Calculated properties

| Crystal | Space group | System | Functional | Remark | Result | experiment |
|---|---|---|---|---|---|---|
| CdGa2Al2SiSb6(106) | I-42d, no. 122 | - | r2SCAN+rVV10 | - | surface energy 0.70 J/m2 | - |
| YHf2ZrN4(001) | P21/m, no. 11 | - | DFT-r2SCAN | - | work function 1.70 eV | - |
| Ca16Ti15TeO48 | P1, no. 1 | - | r2SCANh | - | density 4.15 g/cm³ | - |
| CaYAlTiO6 | Pc, no. 7 | - | DFT-r2SCAN | without LO-TO splitting | highest zone-center phonon frequency 775 cm-1 | - |
| La3BiN | P63/mmc, no. 194 | - | r2SCAN+rVV10 | - | density 8.02 g/cm³; energy above competing phases 19 meV/atom; cohesive energy 5.20 eV/atom; states at Fermi level 0.64 per eV per atom | - |
| HgBe2Te3 | Cc, no. 9 | - | r2SCAN+rVV10 | - | binding energy of a hydrogen-like donor 44.2 meV; orbital radius of a hydrogen-like donor 13.5 Å; static permittivity that screens a point charge 11.9 | - |
| Cs2Rb2PdTe2Cl2(130) | Pbam, no. 55 | - | r2SCAN+rVV10 | - | surface energy 0.41 J/m2 | - |
| NaLiRh5CuAu4In20 | Cm | - | DFT-r2SCAN | - | volume 21.2 Å³/atom | - |
| C15 LaRh2 | Fd-3m | - | DFT-r2SCAN | - | formation energy -0.73 eV/atom | - |
| MnAl2B | Pmmm | - | DFT-r2SCAN | - | bulk modulus 105 GPa | - |
| TlAg16Ga7B8O32(001) | I-4, no. 82 | - | DFT-r2SCAN | - | surface energy 0.92 J/m2 | - |
| Tl2WO6 | P212121 | - | DFT-HSE06 | - | volume 13.4 Å³/atom | - |
| Ba4Ir6O19 | I23 | - | r2SCAN+rVV10 | - | theoretical band gap 0.00 eV | - |
| Ba5O4Te | Cmmm | - | DFT-r2SCAN | - | volume 27.1 Å³/atom | - |
| Ba3NiO5 | I4/mcm | - | DFT-r2SCAN | - | density 5.97 g/cm³; energy above competing phases 73 meV/atom; cohesive energy 5.02 eV/atom; states at Fermi level 0.38 per eV per atom | - |
| Ca3GaN3 | P63/m, no. 176 | - | DFT-r2SCAN | - | theoretical band gap 1.31 eV | - |
| KNa13Ra7Ba14Hg7As14S14 | P3, no. 143 | - | DFT-r2SCAN | - | volume 32.5 Å³/atom | - |
| MgHfN2 | I41/amd, no. 141 | - | r2SCANh | - | formation energy -1.70 eV/atom | - |
| RbTaW4S10 | Amm2 | - | r2SCAN+rVV10 | - | shear modulus 24 GPa; Young's modulus 60 GPa | - |
| Zn2Ti3O8 | P4332, no. 212 | - | DFT-r2SCAN | - | density 4.55 g/cm³; energy above competing phases -12 meV/atom; cohesive energy 5.88 eV/atom | density 4.52 g/cm³ (ordered spinel, X-ray density) |
| Ba3Mg4Si4(101) | Immm, no. 71 | - | DFT-r2SCAN | - | work function 2.16 eV | - |
| InAlAs2 | Pna21 | (110) surface | DFT-r2SCAN | - | surface energy 0.63 J/m2 | - |
| cadmium metaarsenate(0001) | P-31m, no. 162 | - | r2SCAN+rVV10 | - | surface energy 1.23 J/m2 | - |
| Ca3V17O20 | R-3m, no. 166 | - | r2SCAN+U | - | largest atomic moment 2.25 μB; magnetisation 0.08 T; lead of parallel spins over the best other order -280 meV per magnetic atom | - |